First-principles data

PBEsol gives MnTi2SnO6 (space group R3) (+2% biaxial strain in the (0001) plane) a lattice strain Δd/d_0 of the (0001) planes of -1.645 %.

PBE gives CdZn2O3 (space group P3m1) ((0001) in-plane biaxial strain of -1%) a lattice strain Δd/d_0 of the (0001) planes of 0.898 %.

r2SCAN+D3(BJ) gives Bi2S3 (space group R-3m) ((0001) in-plane biaxial strain of +0.75%) a lattice strain Δd/d_0 of the (0001) planes of -0.757 %.

PBE predicts that RuCo3Si4 (space group R3) ((0001) in-plane biaxial strain of +2%) has a lattice strain Δd/d_0 of the (0001) planes of -1.537 %.

PBE predicts that Sn3Si4Ge7 (space group R3m) ((0001) in-plane biaxial strain of -0.8%) has a lattice strain Δd/d_0 of the (0001) planes of 0.309 %.

PBE predicts that MoN (space group P63/mmc) ((0001) in-plane biaxial strain of -1%) has a lattice strain Δd/d_0 of the (0001) planes of 0.516 %.

PBEsol gives ordered Zr0.4Ti0.6N (space group R-3m) ((0001) in-plane biaxial strain of +3%) a lattice strain Δd/d_0 of the (0001) planes of -2.335 %.

PBE+D3(BJ) predicts that ordered GaTe0.25Se0.75 (space group P3m1) ((0001) in-plane biaxial strain of +0.5%) has a lattice strain Δd/d_0 of the (0001) planes of -0.354 %.

r2SCAN+D3(BJ) gives Nb3ReS4Se4 (space group P3m1) (+2% biaxial strain in the (0001) plane) a lattice strain Δd/d_0 of the (0001) planes of -0.570 %.

PBE gives ordered KCl0.5Br0.5 (space group R-3m) ((0001) in-plane biaxial strain of -0.8%) a lattice strain Δd/d_0 of the (0001) planes of 0.764 %.

PBEsol predicts that InGaZnO4 (space group R3m) ((0001) in-plane biaxial strain of +1%) has a lattice strain Δd/d_0 of the (0001) planes of -0.982 %.

rev-vdW-DF2 predicts that Ge2SbAsTe5 (space group P3m1) ((0001) in-plane biaxial strain of +0.75%) has a lattice strain Δd/d_0 of the (0001) planes of -0.794 %.

PBEsol predicts that LaYAl2O6 (space group R32) ((0001) in-plane biaxial strain of +1.6%) has a lattice strain Δd/d_0 of the (0001) planes of -0.777 %.

LDA predicts that CoCuIn (space group P3m1) (+0.5% biaxial strain in the (0001) plane) has a lattice strain Δd/d_0 of the (0001) planes of -0.321 %.

PBEsol gives ordered Ge0.3Si0.7 (space group R3m) ((0001) in-plane biaxial strain of +1%) a lattice strain Δd/d_0 of the (0001) planes of -0.415 %.

LDA predicts that Mg2SiGeO6 (space group R3) (+0.5% biaxial strain in the (0001) plane) has a lattice strain Δd/d_0 of the (0001) planes of -0.275 %.

PBEsol gives CuPt-ordered InP0.5As0.5 ((0001) in-plane biaxial strain of +1%) a lattice strain Δd/d_0 of the (0001) planes of -0.620 %.

PBEsol predicts that ordered In0.8Ga0.2P0.6Sb0.4 (space group R3m) ((0001) in-plane biaxial strain of +1.5%) has a lattice strain Δd/d_0 of the (0001) planes of -0.859 %.

PBEsol gives ordered Cd0.5Zn0.5O (space group P3m1) ((0001) in-plane biaxial strain of -0.5%) a lattice strain Δd/d_0 of the (0001) planes of 0.488 %.

PBEsol gives ordered InAl0.5Ga0.5O3 (space group R3) ((0001) in-plane biaxial strain of +1.6%) a lattice strain Δd/d_0 of the (0001) planes of -1.362 %.

PBEsol predicts that BeZnS2 (space group R3m) (+3% biaxial strain in the (0001) plane) has a lattice strain Δd/d_0 of the (0001) planes of -1.539 %.

PBEsol predicts that YSc3InN5 (space group R3m) ((0001) in-plane biaxial strain of +2.4%) has a lattice strain Δd/d_0 of the (0001) planes of -1.247 %.

PBEsol predicts that ordered GeTe0.5Se0.5 (space group R3m) ((0001) in-plane biaxial strain of -2%) has a lattice strain Δd/d_0 of the (0001) planes of 2.059 %.

PBE gives alpha-Si3N4 (space group P31c) (-1.5% biaxial strain in the (0001) plane) a lattice strain Δd/d_0 of the (0001) planes of 0.865 %.